First-principles data

crystal	symmetry	case	functional	result
GaSc2YN4	#166	-	WC	electron band mass 0.31 mₑ
yttrium titanium oxysulfide	#139	-	PBEsol	softest optical mode frequency at q = 0 (negative if unstable) 73.33 1/cm
tricalcium diphosphide	#164	+2% uniaxial deformation along [11-20]	AM05	electron band mass 0.50 mₑ
Ru2SnPb3O9	#123	biaxial ε∥ = +2%, (100) plane	WC	DOS within ~0.4 eV of EF 0.436 states/eV per atom; spin polarization ratio near the Fermi energy -11.60 %; largest local spin magnetic moment μ_spin 1.035 Bohr magnetons